Calculated properties

gaseous MoSF4, from the crystal with space group Pca21, 24 formula units per primitive cell by rev-vdW-DF2 -> electric dipole moment 1.55 D
gaseous Al2(C9H14N2)2(Me)2 (C9H14N2 has SMILES CC(C)(C)[N-]Cc1ccc[n-]1), from the crystal, s.g. C2/c, 4 f.u./primitive cell by rev-vdW-DF2 -> electric dipole moment 5.61 D, average Al–N bond length 1.944 angstrom, average Al–C bond length 1.968 angstrom